Simulation summary

Within r²SCAN, Ag₂CdO₄ (space group I4₁/a) is found to have a bulk modulus B of 123 GPa.

K₃In₄Br₈ (space group C2/m) was studied in r2SCAN+rVV10, where its electron mass 10° off the ab-plane normal equals 4.2 m₀, its m_e*[010] equals 4.2 m₀ and its electron effective mass along a direction 10° from [100] equals 6.3 m₀.

VCrFe₆ (space group Pm3̄) was studied in r²SCAN, where its wavelength of the dip in R(λ) equals 440 nm and its R_min at the reflectivity dip equals 54 %.

Within r2SCAN+U, Tl2Mn2O7 (space group Fd-3m) is found to have a bulk/shear modulus ratio of 2.20, a longitudinal acoustic velocity of 6.06 km s⁻¹, a transverse sound velocity of 3.23 km s⁻¹, a mean acoustic wave velocity of 3.61 km s⁻¹, a θ_D of 481 K and a minimum lattice thermal conductivity of 1.4 W/mK.

Within r2SCAN+U, Sr₃GdCoO₆ (space group R3̄c) is found to have a saturation magnetization of 0.53 T.

KSbF4 (space group Pmmn) was studied in r²SCAN, where its bulk modulus B equals 20 GPa.

Within r2SCAN+U, Li11Co2O8 (space group Pmm2) is found to have a Néel point of 8.9 K, a mean-field ordering temperature of 14 K, a paramagnetic Curie temperature θ_p of -0.69 K, a magnon bandwidth of 1.9 meV and a maximum magnon velocity of 1.3 km s⁻¹.

Within r²SCAN, NiIr₃Ge₄ (space group Pm) is found to have an abs. cross section per particle volume (small sphere in water, 400–700 nm) of 12 μm²/μm³ and an abs. cross section per particle volume (small sphere in water, 700–1350 nm) of 4.9 μm²/μm³.

Within r²SCAN, Mg₂AlO₂(BO₃) (space group Pbam) is found to have a number of electrons in occupied 3p states per Al atom of 0.7, an occupied Al 3p band centre relative to the VBM of -3.49 eV, a number of electrons in occupied 2p states per B atom of 1.0, an occupied B 2p band centre relative to the VBM of -4.65 eV, a number of electrons in occupied 2p states per O atom of 5.2 and an occupied O 2p band centre relative to the VBM of -2.43 eV.

Mg₃Rh₂Au (space group Cmmm) was studied in r²SCAN, where its modulus of rigidity (G) equals 63.4 GPa, its Young's modulus E equals 161 GPa, its ν equals 0.27, its D_calc equals 8.53 g/cm³, its bulk modulus B equals 118 GPa and its A^U equals 0.25.

Within r2SCAN shifted to the HSE06 gap, Ba₂NpTaO₆ (space group C2/m) is found to have a n(0) of 2.32, an electronic dielectric constant of 5.40, a n at 589 nm of 2.38, an optical anisotropy Δn in the long-wavelength limit of 0.196, a birefringence (λ = 589 nm) of 0.823 and a direct absorption edge (α = 1 μm⁻¹) of 1.71 eV.

PdPt₃Te₈ (space group C2/m) was studied in r2SCAN+rVV10, where its number of electrons in occupied 4d states per Pd atom equals 9.1, its centroid of the occupied Pd 4d PDOS (E_F = 0) equals -3.83 eV, its number of electrons in occupied 5d states per Pt atom equals 8.8, its centroid of the occupied Pt 5d PDOS (E_F = 0) equals -4.26 eV, its number of electrons in occupied 5s states per Te atom equals 1.9 and its centroid of the occupied Te 5s PDOS (E_F = 0) equals -11.93 eV.